First-principles data

Task: estimate the DFT (PBEsol) result for Zn_{Ga} (site 1 of 2) in ordered In₀.₂Ga₀.₄Al₀.₄As (space group Cm) (substitution level 1/6).
Answer: a 7.043 Å, lattice constant b 4.071 Å, lattice constant c 16.73 Å, ⟨d⟩ from the doped site to its 4 NNs 2.449 Å and ΔV_atom/V_atom -0.367 %